Simulation summary

| Compound | Case | Method | Remark | ¹⁷O quadrupolar coupling constant C_Q [MHz] |
|---|---|---|---|---|
| amorphous InGaZnO4 (cooled at 270 K/ps) | O atom (bonded to 2 In, 1 Ga and 1 Zn at 1.84 to 2.20 Å), defect-free, quenched sample 7 | LAK on r²SCAN geometries | such values missed their lab check; a learned potential made the glass | 2.80 |
| a-In–Ga–Zn–O with cation ratio In:Ga:Zn = 2:3:1 | O atom (bonded to 2 Ga and 1 Zn; 2.74 Å from the defect) at an O vacancy (charge 0; the missing O was bonded to 1 In and 2 Ga; nearest metals In at 1.4 Å, Ga at 2.0 Å, Ga at 2.5 Å, Zn at 3.5 Å and Ga at 3.5 Å) | LAK on r²SCAN geometries | such values missed their lab check; a learned potential made the glass | 4.28 |